formula	symmetry	theory	remark	formation energy referenced to the C2/m phases of InSe and AlSe [meV atom⁻¹]
AlIn3Se4	P1	DFT (LDA)	doubtful: it includes the strain energy of another functional's geometry	-2.307